Simulation summary

C6H14O5 (C2), at 3 gigapascals by HSE06+D3 -> volume 6.7 Å³/atom
Ta2WMo5 (I4/mmm) by r2SCAN -> volume 16.2 Å³/atom
BaHfP2 (R-3m) by PBEsol -> volume 23.5 Å³/atom
lanthanum lutetium oxide (LaLuO3) (P3m1), biaxial ε∥ = -1.6%, (11-20) plane by r2SCAN -> volume 14.4 Å³/atom